Simulation summary

Task: estimate the rev-vdW-DF2 result for the reaction Ru(dmpd)2* → Ru(dmpd)* + dmpd* on Ru(0001) precovered with 7.5 O per nm² (1.59 nm² cell, dmpd: 2,4-dimethylpentadienyl) (remark: this method missed its lab check on clean surfaces' barriers; the barrier may be far too high, as the path may not begin at the reactant's lowest pose; any barrier to entering the layer is left out; DFT didn't follow the whole path; the saddle is mainly another motion than the bond's breaking).
Answer: transition-state energy referenced to the vapor-phase reactant -0.29 eV

Task: estimate the r2SCAN+rVV10//rev-vdW-DF2 result for chlorine loss from adsorbed TiCl4 (TiCl4* → TiCl3* + Cl*) on the Si-terminated C54-TiSi2(111) slab carrying 8.8 preadsorbed CH3/nm² (1.36 nm² surface supercell) (remark: the same calculation in rev-vdW-DF2 missed its lab check on clean surfaces' barriers; the surface itself rearranges; may include a further rebuilding of the surface).
Answer: transition-state energy referenced to the vapor-phase reactant 0.87 eV

Q: What does rev-vdW-DF2 give for SiH2Cl2* dissociation to SiH2Cl* + Cl* on the (10-12) face of Si-terminated NbSi2 carrying 3.9 N(CH3)2 per nm² (1.53 nm² surface supercell) (remark: this method missed its lab check on clean surfaces' barriers; the barrier may be far too high, as the path may not begin at the reactant's lowest pose; the layer rearranges into a higher form than its reference, and a lower one may exist; getting through the layer probably has a higher barrier; the saddle is mainly another motion than the bond's breaking; further bonds break past the saddle)?
A: The transition-state energy referenced to the vapor-phase reactant is 0.10 eV.

Task: estimate the r2SCAN+rVV10//rev-vdW-DF2 result for the reaction SiHCl3* → SiCl3* + H* on Si-terminated MnP-type RhSi(011) (axes b < a < c) precovered with 3.8 CH2CHCH2 per nm² (1.58 nm² surface supercell) (remark: the same calculation in rev-vdW-DF2 missed its lab check on clean surfaces' barriers; the layer has a lower arrangement that the search missed; the layer rearranges into a higher form than its reference, and a lower one may exist; any barrier to entering the layer is left out; further bonds break past the saddle).
Answer: transition-state energy referenced to the vapor-phase reactant 0.04 eV

Task: estimate the optB88-vdW//rev-vdW-DF2 result for the reaction SiH2I2* → SiH2I* + I* on Si-terminated TaSi2(10-12) precovered with 9.2 Cl per nm² (1.53 nm² cell) (remark: the same calculation in rev-vdW-DF2 missed its lab check on clean surfaces' barriers; the layer has a lower arrangement that the search missed; the barrier may be too high, as the path starts above the reactants' lowest state; the surface itself rearranges; counts from the reactant's rearranged layer; the top may be too high, as its layer is in a higher form than the reactant's; may include a further rebuilding of the surface; the layer is metastable; DFT didn't follow the whole path).
Answer: transition-state energy referenced to the vapor-phase reactant 2.07 eV

Q: What does rev-vdW-DF2 give for the reaction HCHO* → HCO* + H* on Mo(110) precovered with 6.2 Br per nm² (1.12 nm² cell) (remark: this method missed its lab check on clean surfaces' barriers; any barrier to entering the layer is left out)?
A: The transition-state energy referenced to the vapor-phase reactant is -1.42 eV.

Task: estimate the rev-vdW-DF2 result for the reaction HF* → F* + H* on Al-terminated Al3Ti(110) precovered with 15.0 F per nm² (1.4 nm² cell) (remark: this method missed its lab check on clean surfaces' barriers; the layer has a lower arrangement that the search missed; the barrier may be too high, as the path starts above the reactants' lowest state; the surface itself rearranges; counts from the reactant's rearranged layer; the top may be too high, as its layer is in a higher form than the reactant's; may include a further rebuilding of the surface; a lower path, on which other bonds change too, may exist; the saddle is mainly another motion than the bond's breaking).
Answer: transition-state energy referenced to the vapor-phase reactant 1.42 eV and ΔETS relative to the clean surface (gas-phase reference for both) 1.53 eV

Task: estimate the RPBE//rev-vdW-DF2 result for the reaction HCOOH* → HCO* + OH* on Rh(211) precovered with 1.7 (EtCp) per nm² (1.78 nm² cell) (remark: any barrier to entering the layer is left out).
Answer: transition-state energy referenced to the vapor-phase reactant 0.51 eV

Task: estimate the optB88-vdW//rev-vdW-DF2 result for the conversion of adsorbed Ir(acac)(CO)2 into Ir(CH3C(O)CC(CH3)O)(CO)2* and H* on Ir(211) pre-covered with 7.7 O atoms nm⁻² (1.82 nm² cell, acac: acetylacetonate) (remark: the same calculation in rev-vdW-DF2 missed its lab check on clean surfaces' barriers).
Answer: transition-state energy referenced to the vapor-phase reactant -0.01 eV and ΔETS relative to the clean surface (gas-phase reference for both) 3.11 eV

Task: estimate the rev-vdW-DF2 result for WOCl4* dissociation to WCl4* + O* over O-precovered (12.1 nm⁻²), Si-terminated tetragonal WSi2(112) (1.24 nm² surface supercell) (remark: this method missed its lab check on clean surfaces' barriers; the barrier may be far too high, as the path may not begin at the reactant's lowest pose; the surface itself rearranges; the layer rearranges into a higher form than its reference, and a lower one may exist; may include a further rebuilding of the surface).
Answer: transition-state energy referenced to the vapor-phase reactant 0.84 eV

Q: What does RPBE//rev-vdW-DF2 give for the elementary step SiH3CH3* + * → CH3* + SiH3* on Pt(111) (remark: it probably has a faster way to split; only an estimate, as no saddle converged; a reactant or product has no intact minimum)?
A: The transition-state energy referenced to the vapor-phase reactant is 0.20 eV.

Q: What does RPBE//rev-vdW-DF2 give for the surface reaction Ta(CH3)3Cl2(a) → Ta(CH3)2Cl2(a) + CH3(a) on Al-terminated Al3Ta(110) with H preadsorbed at 17.2 atoms nm⁻² (1.4 nm² surface supercell) (remark: the surface itself rearranges; the layer rearranges into a higher form than its reference, and a lower one may exist; the search may have missed a lower arrangement of the layer; may include a further rebuilding of the surface; any barrier to entering the layer is left out; only an estimate, as no saddle converged; DFT didn't follow the whole path)?
A: The transition-state energy referenced to the vapor-phase reactant is 1.79 eV.

Q: What does rev-vdW-DF2 give for the reaction SiH2I2* → SiH2I* + I* on Si-terminated PtSi(011) (axes b < a < c) precovered with 6.3 I per nm² (1.58 nm² surface supercell) (remark: this method missed its lab check on clean surfaces' barriers; the barrier may be too high, as the path starts above the reactants' lowest state; the layer rearranges into a higher form than its reference, and a lower one may exist)?
A: The transition-state energy referenced to the vapor-phase reactant is 1.17 eV.

Task: estimate the optB88-vdW//rev-vdW-DF2 result for the reaction IrCl(CO)3* → IrCl(CO)2* + CO* on Si-terminated IrSi(011) (axes b < a < c) precovered with 19.1 Ir per nm² (1.57 nm² surface supercell) (remark: the same calculation in rev-vdW-DF2 missed its lab check on clean surfaces' barriers).
Answer: transition-state energy referenced to the vapor-phase reactant -3.46 eV

Task: estimate the r2SCAN+rVV10//rev-vdW-DF2 result for SiCl2N(C(CH3)(NCH3))(CH3)* + Cl* formation from SiCl3N(C(CH3)(NCH3))(CH3)* on (110)-oriented, Co/Si-terminated CoSi2 (remark: the same calculation in rev-vdW-DF2 missed its lab check; the saddle is mainly another motion than the bond's breaking).
Answer: transition-state energy referenced to the vapor-phase reactant -0.57 eV

Task: estimate the RPBE//rev-vdW-DF2 result for dissociation of adsorbed cyclo[C(CH3)(SiI3)CHCHCHCH] into adsorbed MeCp and adsorbed SiI3 on Si-terminated HfSi(210), with axes b < c < a (remark: it probably has a faster way to split; further bonds break past the saddle).
Answer: transition-state energy referenced to the vapor-phase reactant 0.16 eV

Task: estimate the RPBE//rev-vdW-DF2 result for the dissociation of adsorbed Al(C2H5)3 into adsorbed Al(C2H5)2 and C2H5 on the Al/Sc-terminated Al3Sc(111) surface bearing 2.5 cyclopentadienyl (Cp) per nm² (2.03 nm² surface supercell) (remark: any barrier to entering the layer is left out).
Answer: transition-state energy referenced to the vapor-phase reactant 1.28 eV

Q: What does RPBE//rev-vdW-DF2 give for the elementary step Si2H6* → SiH3SiH2* + H* on NiSi(111) (Ni/Si termination, Cl precoverage 6.9 nm⁻²) (1.16 nm² surface supercell) (remark: the surface itself rearranges; any barrier to entering the layer is left out)?
A: The transition-state energy referenced to the vapor-phase reactant is 0.88 eV.

Task: estimate the RPBE//rev-vdW-DF2 result for H2O* → OH* + H* on O-precovered, Si-terminated Mo3Si(110) (17.7 O/nm²) (1.35 nm² surface supercell) (remark: the layer has a lower arrangement that the search missed; the barrier may be far too high, as the path may not begin at the reactant's lowest pose; the surface itself rearranges; counts from the reactant's rearranged layer; the top may be too high, as its layer is in a higher form than the reactant's; may include a further rebuilding of the surface; only an estimate, as no saddle converged).
Answer: transition-state energy referenced to the vapor-phase reactant 1.52 eV and ΔETS relative to the clean surface (gas-phase reference for both) 0.76 eV

Task: estimate the RPBE//rev-vdW-DF2 result for the reaction Al(CH3CH(CH2)CH3)3* → Al(CH3CH(CH2)CH3)2* + CH3CH(CH2)CH3* on Al/Cu-terminated η2-CuAl(001) (axes b < c < a).
Answer: transition-state energy referenced to the vapor-phase reactant 0.53 eV

Q: What does RPBE//rev-vdW-DF2 give for the reaction Cu(hfac)(vtms)* → Cu(hfac)* + vtms* on Al-terminated θ-CuAl2(001) precovered with 1.6 hfac per nm² (1.83 nm² cell, hfac: hexafluoroacetylacetonate, vtms: vinyltrimethylsilane, SiC5H12) (remark: the surface itself rearranges; the layer rearranges into a higher form than its reference, and a lower one may exist; further bonds break past the saddle)?
A: The transition-state energy referenced to the vapor-phase reactant is 1.16 eV.

Q: What does optB88-vdW//rev-vdW-DF2 give for the reaction AlI3* → AlI2* + I* on Al/Ni-terminated NiAl(110) precovered with 2.4 dmap per nm² (1.64 nm² cell, dmap: 1-dimethylamino-2-propoxide) (remark: the same calculation in rev-vdW-DF2 missed its lab check on clean surfaces' barriers; the layer has a lower arrangement that the search missed; the saddle has no imaginary mode on a rigid slab; any barrier to entering the layer is left out)?
A: The transition-state energy referenced to the vapor-phase reactant is -1.32 eV.

Q: What does RPBE//rev-vdW-DF2 give for the elementary step SiCl(CH3)3* + * → SiCl(CH3)2* + CH3* on Ni(111) (remark: a lower path, on which other bonds change too, may exist)?
A: The transition-state energy referenced to the vapor-phase reactant is 2.23 eV.

Q: What does rev-vdW-DF2 give for the reaction Ti(N(CH3)2)2Cl2* → Ti(CH3NCH2)(N(CH3)2)Cl2* + H* on Al-terminated γ-TiAl(110) precovered with 6.6 H per nm² (1.37 nm² surface supercell) (remark: this method missed its lab check on clean surfaces' barriers; the layer has a lower arrangement that the search missed; counts from the reactant's rearranged layer; the top may be too high, as its layer is in a higher form than the reactant's)?
A: The transition-state energy referenced to the vapor-phase reactant is -0.88 eV and the ΔETS relative to the clean surface (gas-phase reference for both) is 0.09 eV.